Calculated properties

Compound	Symmetry	Case	Theory	Static permittivity entered in the AMSET transport calculation	Effective polar optical phonon energy [meV]
scandium indium sulfide (Sc3InS6)	C2/c	temperature: 600, bands: hse06, carriers: holes, doping: 19	phonons at Γ and the response to a field (r²SCAN+rVV10)	19.7	41
pyrite-type MgSe2	-	temperature: 600, bands: hse06, carriers: holes, doping: 19	phonons at Γ and the response to a field (r²SCAN+rVV10)	9.9	37
MoTeSe	P-3m1	-	phonons at Γ and the response to a field (r²SCAN+rVV10)	15.2	29
chalcopyrite magnesium germanium phosphide	-	temperature: 300, bands: hse06, carriers: holes, doping: 19	phonons at Γ and the response to a field (r²SCAN)	10.6	49
W2SbAs3O12	Pm	-	phonons at Γ and the response to a field (r²SCAN)	12.8	75
ordered Mg0.25Hg0.25Zn0.5Se	I-42m	-	phonons at Γ and the response to a field (r²SCAN+rVV10)	10.7	21
rucklidgeite (PbBi2Te4)	R-3m	-	phonons at Γ and the response to a field (r²SCAN+rVV10)	88.0	15
ordered AgInSe0.5S1.5	C2	-	phonons at Γ and the response to a field (r²SCAN+rVV10)	10.0	28